First-principles data

r2SCAN+rVV10 predicts that the (101) face of monoclinic CdTe$_{3}$Zn$_{2}$ (Cc, No. 9) (top layer Te, then CdZn$_{2}$Te) has a mean surface energy of 0.41 J/m² and a mean tensile surface stress averaged over directions of 0.3 N/m. r2SCAN predicts that the (10-11) face of Fe$_{2}$Mo Laves phase (top layer 2 Fe, then Fe and, on the other side, top layer Mo, then MoFe) has a mean surface energy of 2.83 J/m² and a mean tensile surface stress averaged over directions of 2.6 N/m. r2SCAN predicts that the (11-1) surface of Cu2CdSiTeSe3 (Cm) (ending in half a plane of Cd over Se) has a mean surface energy of 0.43 J/m² and a mean tensile surface stress averaged over directions of -0.1 N/m. r2SCAN gives the (001) face of tetragonal Ge$_{2}$Ni$_{2}$Pr (I4/mmm, No. 139) (top layer Ge, then 2 Ni and, on the other side, top layer Pr, then Ge) a mean surface energy of 1.40 J/m² and a mean tensile surface stress averaged over directions of 0.4 N/m. r2SCAN predicts that the (10-11) face of hexagonal AlFe$_{3}$Sc$_{2}$ (P6$_{3}$/mmc, No. 194) (top layer Al, then ScFe and, on the other side, top layer ScFe, then Sc) has a mean surface energy of 1.96 J/m² and a mean tensile surface stress averaged over directions of 1.1 N/m. r2SCAN gives the (0001) face of trigonal BaGe$_{2}$LaZn$_{2}$ (P-3m1, No. 164) (top layer ZnGe, then La and, on the other side, top layer Ba, then ZnGe) a mean surface energy of 0.87 J/m² and a mean tensile surface stress averaged over directions of -0.2 N/m. r2SCAN predicts that the (10-11) surface of Sc3Rh4Zn (R-3m) (ending in Zn over Rh and, on the other side, ending in Rh over Sc, Rh, Sc, Rh and Sc) has a mean surface energy of 2.02 J/m² and a mean tensile surface stress averaged over directions of 1.3 N/m. r2SCAN gives the (100) face of cubic In$_{3}$Th (Pm-3m, No. 221) (top layer ThIn, then 2 In and, on the other side, top layer 2 In, then ThIn) a mean surface energy of 1.03 J/m² and a mean tensile surface stress averaged over directions of 1.4 N/m.